- LaV₂Si₂C (P4/mmm), Ge substitutional on Si, substituted fraction x = 1/8: r2SCAN energy of substitution 0.04 eV
- Cr3Si-type V₃Ge, Rh substitutional on vanadium, substituted fraction x = 1/24: r2SCAN energy of substitution -1.07 eV
- rubidium chloride (RbCl) (R3m), Ba substitutional on Rb (site 1 of 2), substituted fraction x = 1/14: PBEsol+D3(BJ) (remark: doubtful: it includes the strain energy of another functional's geometry) energy of substitution 0.91 eV
- Mg₃Sc₂Au₂Zn (P4̄m2), Ni substitutional on Zn, substituted fraction x = 1/4: r2SCAN energy of substitution 0.31 eV
- hcp Al (P63/mmc), Au substituting for Al, 1 in 36: PBEsol energy of substitution -0.51 eV
- BiAt (C2/m), Te substituting for Bi (5-fold site), 1 in 12: HSE06+D3(BJ) (remark: doubtful: it includes the strain energy of another functional's geometry) energy of substitution 1.32 eV
- HfMn (Fd3̄m), Y substitutional on Hf, substituted fraction x = 1/12: PET-OMat-S (machine-learned potential) energy of substitution 1.12 eV
- Ba₂CuN₂ (I4/mmm), Rb substitutional on Ba, substituted fraction x = 1/10: r2SCAN+SOC energy of substitution 2.34 eV
- L10 VIr (P4/mmm), Pb substituting for Ir, 1 in 16: SG4 energy of substitution 2.09 eV
- V₃Mo₈ (C2/m), Nb substitutional on vanadium (site 2 of 2), substituted fraction x = 1/9: r2SCAN+rVV10 energy of substitution 0.19 eV
- TiIr₆Rh (Fm3̄m), Co substitutional on Rh, substituted fraction x = 1/4: r2SCAN+rVV10 (remark: doubtful) energy of substitution 0.36 eV
- Ba₃UAgS₆ (R3̄c), Ta substitutional on U, substituted fraction x = 1/4: SevenNet-0 (machine-learned potential) energy of substitution 1.55 eV
- PdAu (C2/m), Zn substitutional on Au, substituted fraction x = 1/18: r2SCAN+SOC energy of substitution -1.03 eV
- hexagonal Mn₃Ga, vanadium substitutional on Ga, substituted fraction x = 1/6: r2SCAN (remark: not the ground state; doubtful) energy of substitution 0.09 eV
- NbW₃S₃Se₅ (P3m1), N substitutional on S (site 1 of 3), substituted fraction x = 1/9: HSE06+D3(BJ) energy of substitution 2.46 eV
- Bi₂Sb₂STe₅ (P1̄), Hf substitutional on Sb, substituted fraction x = 1/6: rVV10 (remark: doubtful) energy of substitution -2.03 eV